Simulation summary

monoclinic MnHg2In4Sn2 (C2/m) / r²SCAN, for the best-conducting or the mean polarisation / energy of the lowest plasmon for the best-conducting or the mean polarisation 11.52 eV
δ-TaN (Fm-3m), (311) surface / DFT (r2SCAN) (remark: perhaps lowered by a distortion) / surface energy 1.20 J/m²
cubic Ba2CuBi (Fm-3m) / r²SCAN+rVV10 / net magnetic moment 0.00 μB per atom
tetragonal HfNb4N (P4/nmm) / DFT (r2SCAN) / bulk modulus 193 GPa